Compound  Space group  Method  Result  measured
FeMoO4  P2/c  r2SCAN+U  density 5.36 g/cm³; energy above competing phases 6 meV/atom  FeMoO4 (β (MnMoO4 type, monoclinic), C2/m): density = 4.368 g/cm³ (X-ray density)
Fe3IrP8  P2/m  r²SCAN  density 6.34 g/cm³; energy above competing phases 62 meV/atom; cohesive energy 4.50 eV/atom; states at Fermi level 0.14 per eV per atom  -